Compound  Symmetry  experiment  Functional  Result
KPdCrF6  Cc  -  r2SCAN+U  maximum local magnetic moment 2.33 μ_B; saturation magnetization 0.00 T; min(E<sub>non</sub>-FM) − E<sub>FM</sub> -4.8 meV per magnetic atom
Ra<sub>4</sub>CuO<sub>5</sub>  Immm  -  r2SCAN+rVV10  net magnetic moment μ 0.00 μ_B/atom
Cs<sub>4</sub>NaNi<sub>3</sub>O<sub>8</sub>  Amm2  -  DFT (r2SCAN)  theoretical density 3.91 g/cc; E<sub>coh</sub> 3.74 eV per atom
Be<sub>4</sub>MoO<sub>3</sub>N<sub>2</sub>  P3m1  -  DFT (r2SCAN)  G 178 GPa; E-modulus 431 GPa
Rb<sub>3</sub>Bi<sub>2</sub>Br<sub>9</sub>  P-3m1  -  DFT-PBE  volume per atom 40.7 Å^3/atom
K<sub>2</sub>Li<sub>3</sub>I<sub>5</sub>  Immm  -  r2SCAN+rVV10  volume per atom 34.6 Å^3/atom
K<sub>2</sub>NiFeO<sub>4</sub>  I-4  -  DFT (r2SCAN)  formation enthalpy -1.54 eV per atom
Li<sub>6</sub>Mg<sub>3</sub>Si<sub>2</sub>  Pmm2  -  hybrid DFT (HSE06)  volume per atom 18.1 Å^3/atom
AgPbI<sub>3</sub>  C2/m  -  DFT (r2SCAN)  formation enthalpy -0.56 eV per atom
Sr2BiTaO6  P21/c  -  r2SCAN+rVV10  volume per atom 14.6 Å^3/atom
rhombohedral BaTiO<sub>3</sub>  -  BaTiO3 (P4mm): density = 6012 kg/m³  r2SCAN+U  theoretical density 5.96 g/cc; energy relative to the most stable decomposition products -40 meV/atom
TiCl<sub>3</sub>  C2  TiCl3 (phase not stated): formation enthalpy = -172.3 kcal/mol (298 K, reduction equilibria)  r2SCAN+U+rVV10  formation enthalpy -1.85 eV per atom
α-GeSe  -  formation enthalpy = -50.3 kJ/mol (298.15 K)  r2SCAN+rVV10  formation enthalpy -0.22 eV per atom
KLiV2O6  C2/c  -  DFT (r2SCAN)  theoretical density 2.93 g/cc; energy relative to the most stable decomposition products 9 meV/atom; E<sub>coh</sub> 5.42 eV per atom
TlCN  R3m  -  DFT (r2SCAN)  volume per atom 20.3 Å^3/atom
KCuThS<sub>3</sub>  Cmcm  -  DFT-PBEsol  volume per atom 24.3 Å^3/atom
RbCuF<sub>4</sub>  P4/mbm  -  DFT-PBE  formation enthalpy -1.92 eV per atom
half-Heusler MnCuSb  -  -  DFT (r2SCAN)  net magnetic moment μ 0.00 μ_B/atom
ZnFeS2  P3m1  -  DFT (r2SCAN)  maximum local magnetic moment 3.20 μ_B; saturation magnetization 0.00 T; min(E<sub>non</sub>-FM) − E<sub>FM</sub> -135 meV per magnetic atom
Li<sub>7</sub>P<sub>5</sub>  I-42m  -  DFT (r2SCAN)  formation enthalpy -0.65 eV per atom
Pb<sub>2</sub>CdF<sub>6</sub>  P2<sub>1</sub>/c  -  DFT-PBE  volume per atom 17.1 Å^3/atom
ZrNi<sub>2</sub>Al<sub>3</sub>  P6/mmm  -  DFT (r2SCAN)  formation enthalpy -0.62 eV per atom
K<sub>2</sub>SrSnI<sub>6</sub>  C2  -  DFT (r2SCAN)  volume per atom 48.2 Å^3/atom
Nb<sub>3</sub>Sn<sub>2</sub>  R-3m  -  DFT (r2SCAN)  theoretical density 8.02 g/cc; energy relative to the most stable decomposition products 110 meV/atom; E<sub>coh</sub> 5.25 eV per atom; DOS at the Fermi level 0.81 per eV per atom